Ga3O8RhZn2 (No. 166), temperature: 300, bands: hse06, carriers: electrons, doping: 19 by AMSET (r2SCAN's bands fitted to HSE06's, with spin-orbit coupling) → n-type carrier mobility at 300 K computed with AMSET 190 cm²/Vs, AMSET electron mobility along the second-best axis at 300 K 189 cm²/Vs, relative contribution of polar optical phonons to electron scattering in the pure crystal at 300 K 96 %, Fröhlich scattering rate for electrons in the pristine material at 300 K 28.8 per ps, electron mobility at n = 10¹⁹ cm⁻³ and 300 K (AMSET) 129 cm²/Vs, electron conductivity σ_n at 300 K (10¹⁹ electrons/cm³, AMSET) 206 S/cm
ordered In1.5Ga0.5O3 (No. 146), temperature: 300, carriers: electrons, doping: 19 by AMSET in r2SCAN with spin-orbit coupling → n-type carrier mobility at 300 K computed with AMSET 392 cm²/Vs, n-type Seebeck coefficient S (10¹⁹ cm⁻³, 300 K, AMSET) -96 μV K⁻¹, n-type PF_max at 300 K calculated with AMSET 3.6 μW/(cm K²)